Calculated properties

A Pd(Ni) center (11-fold site) in dinickel germanide in P6_3/mmc, hexagonal (substituted fraction x = 1/24) was studied in r2SCAN-L, where its density of states within about 0.4 eV of the Fermi level equals 0.576 states/eV per atom. Cs2 F2 I4 Ru1 in I4/mmm, tetragonal was studied in PBEsol, where its largest spin moment on one atom equals 1.525 μB. Within r²SCAN, the (11-20) surface of vanadium(II) sulfide in P-6m2, hexagonal (6.2 Å thick) (remark: doubtful) is found to have a density of states within about 0.2 eV of the Fermi level of 0.395 states/eV per atom, a spin polarisation near the Fermi level of 5.18 % and a largest spin moment on one atom of 2.013 μB. The (010) surface of Y5SiSe5 in C2/m (8.5 Å film) was studied in r2SCAN+SOC (remark: doubtful: it includes the strain energy of another functional's geometry), where its surface energy equals 0.60 J/m².